First-principles data

## Ta₄Mg₅O₁₅ (P1, No. 1)
DFT-HSE06 results
calculated band gap: 5.31 eV

## ScPtIn (P-62m)
DFT-r2SCAN results
bulk modulus: 120 GPa

## AlGeTaO₆ (P4₂nm, No. 102), fluorine interstitial
the study of a defect (r2SCAN, against HSE06's band edges) results
defect's formation energy in mid-gap, under the growth that favours it: 4.08 eV
mid-gap cost of interstitial F from its element: 1.01 eV

## Ca2OTe (P4/nmm)
DFT-r2SCAN results
formation energy: -2.54 eV/atom

## Ti3Re2AuHg (P4/mmm), (001) surface
DFT-r2SCAN results
surface energy: 0.98 J/m2

## (112̄0) Zn₄Li₆Si₃O₁₃ surface (P6₃, No. 173)
DFT-r2SCAN results
ionization energy: 5.50 eV

## AuYO₂ (R3̄m, No. 166)
DFT-HSE06 results
calculated least direct gap: 3.60 eV
calculated band gap with spin-orbit coupling: 3.32 eV
density: 8.01 g/cm³

## NbTaHf₂C₄ (R3̄m, No. 166)
DFT-r2SCAN results
shear modulus: 215 GPa
Young's modulus: 515 GPa

## Ni10Pd5In5N3 (P4/mmm)
DFT-r2SCAN results
volume: 12.8 Å³/atom

## InZn₂AgS₄ (I4̄2m, No. 121)
DFT-r2SCAN results
bulk modulus: 69 GPa

## W₃PbCs₂O₁₂ (R32, No. 155)
DFT-HSE06 results
calculated least direct gap: 4.05 eV

## NiCoFe₂As₈ (P1̄, No. 2)
DFT-r2SCAN results
formation energy: -0.21 eV/atom

## CdNi₂MnSb₂ (I4̄2d, No. 122)
DFT-r2SCAN results
formation energy: -0.23 eV/atom

## (213̄1) Ir₃Os₃Re surface (P6₃/m, No. 176)
DFT-r2SCAN results
work function: 5.33 eV

## Sr₄Li₂KSi₂Cl₃ (R3̄m, No. 166)
HSEsol results
calculated least direct gap: 0.65 eV
density: 2.88 g/cm³
energy above competing phases: -8 meV/atom

## YCaPS (Pmmn, No. 59), neutral sulfur vacancy, at the S-rich extreme
DFT-r2SCAN results
formation energy: 4.84 eV